crystal; symmetry; case; functional; remark; density of states within about 0.2 eV of the Fermi level [states/eV per atom]
ScTiN(100) surface; Pnma, #62; 10.6 Å film; optB86b-vdW; doubtful: the cells may differ in a second way, such as a distortion that only some of them made, so their differences needn't come from the stated change; 0.846